formula  space group  case  functional  remark  result
Ru(C5H7O2)3 adsorbed on B-modified Ru(0001) (23.9 B adatoms per nm²)  -  1.59 nm² cell, acac: acetylacetonate  rev-vdW-DF2  the search may have missed a lower arrangement of the layer  nearest-neighbour O_ads–B_surf distance 1.49 Å; nearest-neighbour C_ads–B_surf distance 1.66 Å; length of the longest C-C bond within the adsorbed species 1.51 Å; longest Ru–O bond in the adsorbed species 2.11 Å; longest C–O bond in the adsorbed species 1.39 Å; intra-adsorbate Ru–C bond length 2.11 Å
hydroxylated monoclinic-phase HfO$_2$($\bar{1}$11) at 2.3 terminal plus 2.3 bridging OH per nm²  -  reaction O-H* + SnI4 → O-SnI3* + HI (first ligand exchange), 1.31 nm² surface cell  transition-state theory on HSE06-D3(BJ)//r2SCAN+rVV10  r2SCAN+rVV10 missed its lab check on barriers; the products lie above the transition state  log10(k/s⁻¹) for barrier crossing from an intermediate at 100 °C 0.4; log10(k/s⁻¹) for barrier crossing from an intermediate at 200 °C 3.2; log10(k/s⁻¹) for barrier crossing from an intermediate at 300 °C 5.1; log10(k/s⁻¹) for barrier crossing from an intermediate at 400 °C 6.4
bare Rh(111) substrate  -  ordered monolayer of the amine C12H27N (R-NH2 → RNH2*, R = dodecyl), areal density 4.02 nm⁻², 1-molecule supercell  rev-vdW-DF2  -  total number of gauche linkages in the tails 0 per cell; average number of bonds formed with the substrate 1 per molecule; length of the bond between the molecule's nitrogen atom and the surface rhodium atom 2.15 Å
CH$_3$NHC on the Co/Si-terminated (110) surface of CoSi$_2$  -  -  rev-vdW-DF2  -  net QTAIM charge on the adsorbate -0.59 e; ΔΦ upon adsorption (1 adsorbate per 1.21 nm²) -0.90 eV; highest harmonic vibrational frequency of the adsorbate 3381 cm^-1
the reaction SiH2Cl2* → SiH2Cl* + Cl* on Si-terminated IrSi(011) (axes b < a < c) precovered with 4.4 PF3 per nm²  -  1.57 nm² cell  r2SCAN+rVV10//rev-vdW-DF2  the same calculation in rev-vdW-DF2 missed its lab check on clean surfaces' barriers  energy barrier for the surface reaction from the adsorbed initial state 0.68 eV; reverse barrier referenced to the products adsorbed separately 1.69 eV; E$_{TS}$ − E(gas-phase reactant) 0.31 eV
amorphous In-Ga-Zn oxide (In:Ga:Zn = 3:2:1)  -  In atom (with a share of the trapped electrons; neighbours O at 2.20, 2.26, 2.28 and 2.36 Å; nearest metal In at 2.95 Å; 1.86 Å from the defect) at an O vacancy holding one H (charge -1; as H on metal; the missing O was bonded to 1 In, 1 Ga and 1 Zn; nearest metals In at 1.9 Å, Ga at 2.0 Å, Zn at 2.4 Å, In at 2.5 Å and Ga at 3.0 Å)  LAK ΔSCF on r2SCAN geometries  not checked against measurements; a learned potential made the glass; it may ionize in a larger cell; metals trap two of the electrons, and in HSE06 such forms are almost never as stable as charge +1; includes a lasting rearrangement of the glass; without the cell's charged background, about 0.2 eV higher per unit of positive charge  core-electron binding energy shift ΔCEBE of In 3d from the In mean in the defect-free film -0.41 eV
amorphous indium zinc oxide with an atomic In:Zn ratio of 1:5  -  Zn atom (bonded to 4 O; 3.83 Å from the defect) at interstitial H (charge +1; as a hydroxyl; nearest metals Zn at 2.3 Å, Zn at 2.3 Å, Zn at 2.6 Å, Zn at 2.6 Å and Zn at 2.7 Å)  r2SCAN  such values missed their lab check; a learned potential made the glass  ⁶⁷Zn quadrupolar coupling constant C_Q 6.0 MHz; quadrupolar asymmetry 0.58
SiO2 on Si(001)  -  O atom (bonded to 2 Si at 1.61 to 1.62 Å with an angle of 136°; 3.6 Å from the defect's centre; 0.3 Å into the Si from the interface) at B on Si's site with added H (charge 0; 3.5 Å into the Si from the interface) in a stack  HSE06  one small model of the interface  IAO partial charge on O in the ground state -0.92 e
Mo  Im-3m  cleavage through a sheet of Cu on Mo sites in the (100) plane, 2.52 Cu per nm² or 1 per 4 primitive cells of the plane, neutral cell, cut between atomic planes 1.58 Å apart, with Cu on the relaxed surface after cleaving  r2SCAN  r2SCAN probably overstates the clean faces' magnetism  vacuum work function (of the face with Cu) 3.67 eV
Ru(acac)3 adsorbed on Al-terminated RuAl(100) precovered with 22.3 Ru per nm²  -  1.61 nm² cell, acac: acetylacetonate  optB88-vdW//rev-vdW-DF2  the same calculation in rev-vdW-DF2 missed its lab check on clean surfaces; the search may have missed a lower arrangement of the layer  binding energy to the surface (negative if bound) -7.18 eV
ScAl  #221  point defect Si$_{\mathrm{Al}}$  RPBE on r2SCAN geometries  not checked against measurements  Si impurity formation energy, referenced to bulk Si and bulk Al 0.05 eV
TiHI$_3$ + BH$_3$ → TiH$_2$I$_2$ + BH$_2$I (gas-phase ligand exchange)  -  -  ωB97X-D3(BJ)  -  r(Ti–H) for the bond formed in the first product 1.67 Å; Mayer bond order of the new Ti-H bond in the first product 0.98; Hirshfeld charge q(Ti) in the first product 0.34 e; B-I distance (new bond, second product) 2.10 Å; second-product Mayer bond order for the newly created B–I bond 1.36; q(B) (Hirshfeld, second product) 0.12 e
ordinary near-interfacial Ge-Ge bond in atomistic model 2 of GeO$_2$ on a Ge(001) substrate  -  0.0 Å into the Ge from interface 1, total charge +1, reaction: Ge-H-Ge → Ge-Ge + H on a nearby anion  HSE06 + transition-state theory with a kT/h prefactor  one path at one site in one model; not checked against measurements  log10 of the zero-point-energy-corrected forward reaction frequency in Hz (s⁻¹) at 125 °C -3.6; log10 of the zero-point-energy-corrected forward reaction frequency in Hz (s⁻¹) at 400 °C 3.4
reaction AlH(Cp)* → Al(Cp)* + H* on Al-terminated D023-ZrAl3(110)  -  -  optB88-vdW//rev-vdW-DF2  the same calculation in rev-vdW-DF2 missed its lab check  energy barrier for the surface reaction from the adsorbed initial state 0.19 eV
the aqueous equilibrium [Ir(H2O)6]³⁺ + C2H2N3⁻ ⇌ [Ir(C2H3N3)(OH)(H2O)4]²⁺ + H2O  -  ligand, in any protonation state: 1,2,4-triazole  LC-ωPBE-D3(BJ)/SMD//B3LYP-D4 with no outer waters  the same calculation in ωB97M-V/SMD missed its lab check; the method's mean absolute error on like measurements is 10.4 log units  log stability constant (log₁₀ K) at 25 °C 29.8
wurtzite AlN  P63mc  Cl on N's site, neutral, Cl relaxed off the site  HSE06 (partly with r2SCAN force constants) + T-matrix  not checked against measurements; the change in the bonds probably reaches beyond the atoms calculated  lowest resonant phonon-scattering frequency, sharp or broad, from the scattering phase shifts 3.1 THz